DFT results

Mn3GeC (I4/mcm) / r²SCAN / site moments (C) -0.10 μB